Simulation summary

With rev-vdW-DF2, we obtain for the reaction Al(CH3)2Cl2* + RuCl(CO)3* → Ru(CH3)Cl(CO)3* + Al(CH3)Cl2* on Al-terminated RuAl(100) (remark: this method missed its lab check) an Ea relative to separately adsorbed reactants of 2.00 eV.
Calculations on the reaction N-H* + HfI4 → N-HfI3* + HI at a full inhibitor layer of acetylacetone (enol) (bound by Hacac + NH2* → C5H7O2* + NH3; 3.4 per nm²) on amorphous Si3N4 with 4.3 NH2 and 4.3 NH per nm² (1.16 nm² cell) with optB88-vdW//r²SCAN+rVV10 (remark: not checked against measurements; from a constrained structure, not a true saddle; its edge-sharing tetrahedra may be unusually reactive; one patch of a glass that a learned potential made; other bonds change too; the slab has a lower form) yield an apparent barrier (transition state vs. separated reactants) of 4.04 eV, an activation barrier from the adsorbed state of 5.61 eV and an ETS(inhibited) − ETS(uninhibited), each at its best site of 5.37 eV.
Calculations on an O atom (in H2O2; bonded to H and O; donating an H bond to O) of reacted O3 (split into H2O2 (with H2 from the slab, on Ru) and O (on Ru)) on Ru(0001)-(1×1)-H with H in all fcc hollows (surface concentration Γ = 0.99 nm⁻²) with RPBE ΔSCF on r²SCAN+rVV10 geometries (remark: other products may be lower) yield an EB(O 1s) (EF = 0, calibrated to one experimental line) of 531.68 eV.
With PBE0-D3(BJ)//ωB97X-D3(BJ), we obtain for gaseous RhOF (name: fluorooxorhodium) (remark: the singlet is spin-contaminated, so the true gap is probably about twice this) an electronic energy of the singlet state with respect to the triplet state of 0.19 eV.
Calculations on the first transition state in the aqueous cleavage of the Si-O bond of SiF3-OSi(OH)3 (a cluster model of SiO2) by OH⁻ with N(CH3)4⁺ (3 further explicit waters, etchant at 1 mol/L, its parts already together, associative path; at this point: Si-O forms and H transfer) with ωB97M-V/SMD//B3LYP-D4 yield a Wiberg bond index of the Si–O bond to the leaving group of 0.79, an IAO atomic charge at the Si centre of 2.07 e, a net atomic charge of the leaving O from IAO population analysis of -1.02 e and a Wiberg bond order of the Si–O bond being formed of 0.22.
Calculations on Si_{Al}–Ge_{Al} in AlN (minimum-energy configuration at every charge state) with DD-r²SCAN (remark: the pair may not be bound; not checked against measurements) yield a minimum principal component of the elastic dipole tensor, charge state +2, Fermi level at the valence band maximum (positive for expansion) of -11.0 eV, an intermediate principal double-force moment of the defect (elastic dipole, positive = expansive), charge +2, Fermi level at the top of the valence band of -10.8 eV and a largest principal value of the elastic dipole tensor in charge state +2 with the Fermi level at the VBM (positive for lattice expansion) of 9.3 eV.
Calculations on a single Na adatom on free-standing graphene containing a reconstructed V2(555-777) divacancy with rev-vdW-DF2 on r²SCAN+rVV10 geometries (remark: the same calculation in r2SCAN+rVV10 missed its lab check) yield an E_ads at the most favorable site, referenced to the isolated atom, positive for binding of 1.91 eV, a relative energy of the permeation transition state (reference: isolated atom) of 7.16 eV, an energy relative to an adatom on the pristine sheet at its deepest site of -1.20 eV and a transition-state energy of through-layer migration, adatom on the pristine layer as reference of 7.87 eV.
Calculations on wurtzite AlN with B on 8.33% of the cation sites ((0001) film at 0% biaxial strain, one quasi-random Al44B4N48 cell, single domain) with r2SCAN (remark: not checked against measurements) yield an elastic stiffness constant C11 of 422 GPa, an elastic stiffness constant C12 of 141 GPa, an elastic stiffness constant C13 of 111 GPa, an elastic stiffness constant C33 of 394 GPa and an elastic stiffness constant C44 of 128 GPa.
Calculations on Ce-doped antipolar orthorhombic Pbca ZrO2 with 6.25% of the cation sites occupied by Ce (epitaxially strained to the (111) plane of the polar phase at -2% biaxial strain, in its own lowest-energy orientation, single Zr30Ce2O64 SQS) with HSE06 on r²SCAN+rVV10 geometries (remark: not checked against measurements) yield a ΔE relative to the polar Pca2_1 film of -5.6 meV per formula unit.
Calculations on an unsupported 8-cation-layer slab model of the (01-12) surface of α-Ga2O3 (corundum, R-3c) (planes indexed using lattice constants 5.0, 5.0, 13.4 Å, after adsorption of 3 H2O on each face of the 27 Å² cell) with one-shot HSE06 on r²SCAN+rVV10 orbitals and geometries (remark: this method missed its lab check; some molecules are loosely bound and turn easily; sensitive to the arrangement of H; the k-mesh can miss a band edge) yield an IP (bulk VBM, average of both sides) of 9.09 eV.
Calculations on black P [Cmce] with optB88-vdW yield a ΔV/V relative to rev-vdW-DF2, relaxed cells of 4.4 %.
With harmonic transition-state theory on RPBE//rev-vdW-DF2, we obtain for *SiH2I2 → *SiH2I + *I over Mo(321) (remark: it probably has a faster way to split; no saddle, as the path falls straight to the products; a reactant or product has no intact minimum; further bonds break past the saddle) a log10(k_rev/s⁻¹) at 300 °C, per site at unit coverages of 9.6.
With r2SCAN, we obtain for a freestanding [110]-oriented nanowire, 0.55 nm in diameter, of Mo2N [I41/amd, No. 141] (Mo8N4 per period, 12 atoms in total) (remark: this method missed its lab check on elements' work functions; partly reconstructed from the ideal cut; magnetic here, unlike the bulk, perhaps spuriously; counted from a Fermi level inside its gap) a work function of 3.90 eV.
Calculations on rhodium cluster (n = 2) on a monolayer WS2 support (lowest-lying isomer found, unreacted with the support) with rev-vdW-DF2 (remark: the same calculation in r2SCAN+rVV10 missed its lab check) yield a cluster binding energy per atom vs. separated adatoms on the surface (positive = bound) of 0.37 eV, a binding energy of one atom to the rest of the adsorbed cluster, relative to an isolated adatom (positive if bound) of 0.74 eV, a per-atom energy with the bulk metal as zero of 2.75 eV and a cluster binding energy per atom with respect to atoms in vacuum (> 0 if bound) of 3.36 eV.
With rev-vdW-DF2, we obtain for an adlayer of CH2CHCH2 on Si-terminated IrSi(011) (axes b < a < c) (1.57 nm² cell) a work function of the adsorbate-covered surface at 0.6 per nm² of 4.72 eV, a mean Bader charge per adsorbate at 0.6 per nm² of -1.23 e, a work function of the adsorbate-covered surface at 1.3 per nm² of 4.55 eV, a mean Bader charge per adsorbate at 1.3 per nm² of -1.24 e, a work function of the adsorbate-covered surface at 2.5 per nm² of 4.29 eV and a mean Bader charge per adsorbate at 2.5 per nm² of -1.27 e.
Calculations on adsorbed SiCl3CH3 on the silicon-terminated (210) surface of TiSi (indexed with b < c < a) with optB88-vdW//rev-vdW-DF2 (remark: the same calculation in rev-vdW-DF2 missed its lab check on binding energies) yield a harmonic free energy of adsorption at 10 Pa and 200 °C of 0.51 eV, a harmonic free energy of adsorption at 10 Pa and 300 °C of 0.75 eV and a harmonic free energy of adsorption at 10 Pa and 400 °C of 0.99 eV.
With HISS, we obtain for a regular In–O bond near the a-Al2O3/bixbyite In2O3(001) interface (0.3 Å into the amorphous Al2O3 from interface 1, total charge 0, reaction: In-O + H2 → In-H + H-O) (remark: one path at one site in one model; the bonds that change differ from those named; the products have a lower arrangement; not checked against measurements) a ΔEFS vs. neutral site + H2(g) of 0.69 eV.
Calculations on Ge (Fd-3m) with Bi on 0.781% of the Ge sites (3.4×10²⁰ cm⁻³) (periodic array of neutral dopants, at the undoped r2SCAN lattice, no spin-orbit coupling, conduction band edge taken at L) with LAK on r²SCAN geometries (remark: not checked against measurements) yield a root-mean-square matrix element for electron scattering by dopants, multiplied by the cell volume, at wavevector transfer 0.96 Å⁻¹ and 0.02 eV from the band edge of 57 eV Å³.
With LAK with a full core hole on r²SCAN geometries, we obtain for an O atom (of a hydroxyl; neighbours Ga at 1.98 Å (which has 5 O), In at 2.21 Å (5 O), In at 2.54 Å (6 O); H at 0.975 Å; 0.98 Å from the defect) at interstitial H (charge +1; as a hydroxyl; nearest metals Ga at 2.5 Å, In at 2.7 Å, In at 2.8 Å, Ga at 3.1 Å and In at 3.1 Å) in amorphous InGaZnO4 (remark: such values missed their lab check; a learned potential made the glass) a change in oxygen K-edge X-ray absorption onset energy from that of the same atom without the defect of 2.07 eV and a centre-of-gravity shift of the O K-edge absorption spectrum with respect to the same atom in the defect-free cell of 0.78 eV.
Calculations on a Ga atom (bonded to 4 O; 3.93 Å from the defect) at an O vacancy (charge 0; the missing O was bonded to 1 In, 1 Ga and 1 Zn; nearest metals Zn at 1.7 Å, In at 2.0 Å, Ga at 2.6 Å, Zn at 3.2 Å and Ga at 3.6 Å) in amorphous In-Ga-Zn-O (In:Ga:Zn = 1:3:2) with r2SCAN (remark: such values missed their lab check; a learned potential made the glass) yield a ⁷¹Ga quadrupolar coupling constant C_Q of 9.9 MHz and an EFG tensor asymmetry of 0.24.
With rev-vdW-DF2//r²SCAN+rVV10, we obtain for the reaction HfCp(NMe2)3 → Hf(C5H5)(NMe2)2* + NMe2* (HfCp(NMe2)3 = (cyclopentadienyl)tris(dimethylamido)hafnium) at a full inhibitor layer of methanesulfonic acid (bound by MeSO3H → CH3SO3* + ½ H2; 5.4 per nm²) on bare Cu(111) (1.48 nm² cell) (remark: not checked against measurements; a lower path may exist; a surface atom is drawn up, over an unknown barrier; an inhibitor lifts off the surface, over an unknown barrier; an unconfirmed saddle; includes a rearrangement of the surface; the inhibitors move aside, over an unknown barrier; the reference layer relaxed to a lower form) an apparent barrier (transition state vs. separated reactants) of 0.90 eV, an activation barrier from the adsorbed state of 1.53 eV and an ETS(inhibited) − ETS(uninhibited), each at its best site of 1.10 eV.
With r²SCAN+rVV10, we obtain for a tetragonal KNbO3(001) thin film (space group P4mm) with palladium (001) top and bottom electrodes shorted together (17 cation planes thick, ending in NbO2, fcc Pd strained to fit the film, abrupt single-domain model, at the interface that the polarization points away from) (remark: not checked against measurements) an areal number density of film O to electrode Pd contacts of 12.7 per nm², a shortest distance from a film oxygen atom to an electrode palladium atom of 2.19 Å, an average O(film)–Pd(electrode) contact distance of 2.19 Å, an areal number density of film Nb to electrode Pd contacts of 25.4 per nm², a shortest distance from a film niobium atom to an electrode palladium atom of 3.00 Å and an average Nb(film)–Pd(electrode) contact distance of 3.00 Å.
Calculations on a single gas-phase pair of neutral Ca and Sr atoms (lowest-lying state found, measured from the free-atom dissociation limit) with scalar-relativistic r²SCAN (remark: not checked against measurements) yield an interaction energy at a separation of 3.25 Å of 0.240 eV, an interaction energy at a separation of 3.5 Å of 0.136 eV, an interaction energy at a separation of 3.75 Å of -0.076 eV and an interaction energy at a separation of 4 Å of -0.191 eV.
With CCSD(T)//ωB97X-D3(BJ), we obtain for the loss of O⁻ from BrNO on gas-phase electron attachment to leave neutral NBr (remark: not checked against measurements) a thermodynamic energy threshold E_thr at 0 K of 4.03 eV.